Simulation summary

Task: estimate the r2SCAN+rVV10 result for Br2Sr3Tl2 (I4/mmm).
Answer: net spin moment 0.0 Bohr magnetons per atom

Task: estimate the r²SCAN result for Be3Ir3PtTc (I4/mmm).
Answer: net spin moment 0.0 Bohr magnetons per atom

Task: estimate the r²SCAN result for Al2Ba3Si2 (Immm).
Answer: net spin moment 0.0 Bohr magnetons per atom

Task: estimate the GGA-PBEsol result for Ru2Sb2Sr (I4/mmm).
Answer: net spin moment 0.0 Bohr magnetons per atom

Task: estimate the r²SCAN result for B4NbTa (Pmmm).
Answer: net spin moment 0.0 Bohr magnetons per atom

Task: estimate the r²SCAN result for β-HgI2O6.
Answer: net spin moment 0.0 Bohr magnetons per atom

Q: What does GGA-PBE give for AgHPd3 (Pm-3m)?
A: The net spin moment is 0.0 Bohr magnetons per atom.

Task: estimate the r²SCAN result for Ni3AuN (Pm-3m).
Answer: net spin moment 0.2 Bohr magnetons per atom

Q: What does r²SCAN give for B2NaO6Ta (Pmn21)?
A: The net spin moment is 0.0 Bohr magnetons per atom.

Q: What does r2SCAN+rVV10 give for AcCrS3 (R-3c)?
A: The net spin moment is 0.0 Bohr magnetons per atom.

Task: estimate the r2SCAN+rVV10 result for LiSrBi2Br (P4/nmm).
Answer: net spin moment 0.0 Bohr magnetons per atom

Q: What does r²SCAN give for double perovskite LiO6ReSr2 (Fm-3m)?
A: The net spin moment is 0.0 Bohr magnetons per atom.